At the TASK level, interstitial Ga near the interface of amorphous Al2O3 on amorphous InGa3Zn2O8 (1.3 Å into the amorphous InGa3Zn2O8 from interface 1, bonded to 4 O at charge +3, bonded to 1 Ga + 3 O at charge +1) (remark: one site in one model; a metastable level in HSE06; includes a wider rearrangement of the stack; the defect moves or rebonds away from this site; not converged with the cell's size; an unsure charge correction; the same calculation in HSE06 missed its lab check) shows a (+2/+1) charge transition level above the VBM of amorphous InGa3Zn2O8 of 1.45 eV.
At the TASK level, Sn substituting for Ga near the a-HfO2/a-InGa3Zn2O8 interface (interface 2, depth 0.4 Å into a-InGa3Zn2O8, 4 oxygen neighbors) (remark: one site in one model; one charge is only metastable; the glass itself may hold the carrier; the same calculation in HSE06 missed its lab check) shows a (+1/0) charge transition level above the VBM of amorphous InGa3Zn2O8 of 2.92 eV.